compound; space group; system; method; remark; result
MgCd4S2Se3; R3m; -4.5% uniaxial strain along [0001]; TM; -; calculated smallest direct gap 1.151 eV
RhVNb₂; P4/mmm, No. 123; +1.5% (001) biaxial strain; PBEsol; without LO-TO splitting; top optical phonon 270 cm-1
Pd₂SrSiSb; I4mm, No. 107; -; r2SCAN; without LO-TO splitting; top optical phonon 275 cm-1
In3NSb2; P3m1; -; r2SCAN; -; density of states within about 0.2 eV of the Fermi level 0.213 states/eV per atom